Calculated properties

We ran ωB97M-V//r²SCAN+rVV10 on the ligand transfer F* + Si(CH3)4 → CH3* + SiF(CH3)3, which hands CH3 to a top Zr atom (originally bonded to 6 F) on β-ZrF4(100) slab (1.54 nm² slab cell) (remark: r2SCAN+rVV10 missed its lab check on barriers; a lower path may exist) and found that its activation barrier relative to the adsorbed state is 1.48 eV, its energy of the TS referenced to the separated reactants is 0.95 eV, its reverse activation energy from the adsorbed products is 1.26 eV and its overall energy barrier, desorption included (largest energy rise from any state to any later state) is 1.48 eV.